First-principles data

Zr2GaN [P63/mmc] was studied in r2SCAN meta-GGA, where its formation energy from the elements equals -1.27 eV/atom.
Within r2SCAN meta-GGA, Ga3PdCa [Cmcm] is found to have a magnetization M of 0.00 μB/atom.
Si3OCl4 [P2_1/m] was studied in HSE06 hybrid DFT, where its calculated band gap Eg equals 2.12 eV.
Within r2SCAN+rVV10, ScLuSb [P4/nmm] (remark: the magnetic order is undecided) is found to have a maximum local magnetic moment of 0.32 μB, a saturation magnetic polarisation Js of 0.06 T, an absolute spin polarisation at the Fermi level of 16 % and an energy advantage of parallel spin alignment over the best alternative arrangement of 4 meV per magnetic atom.
CsSnSe3 [P-1] was studied in r2SCAN+rVV10, averaged at 300 K, where its mean hole effective mass mh* equals 1.84 m₀.
Within r2SCAN meta-GGA, Tc3Re2Mo [P-62m] is found to have a magnetization M of 0.00 μB/atom.
Zn2YSbO6 [R3] was studied in a calculation of effective masses (r2SCAN on HSE06's structure, without spin-orbit coupling), where its minimum eigenvalue of the hole effective-mass tensor equals 6.07 m₀, its mh* along the heaviest direction equals 6.38 m₀, its energy separation to the next band at the valence band maximum equals 0.03 eV, its smallest splitting between the lowest and next conduction bands near the conduction band minimum equals 3.42 eV and its smallest separation ΔE_min to the next band for near-edge hole states equals 0.00 eV.
RuYPO [P4/nmm] was studied in r2SCAN meta-GGA, where its mass per unit volume equals 6.31 g/cm³, its decomposition energy ΔEd (compound minus competing phases) equals -46 meV atom⁻¹, its cohesive energy equals 6.40 eV/atom and its total density of states (TDOS) at EF equals 0.30 per eV per atom.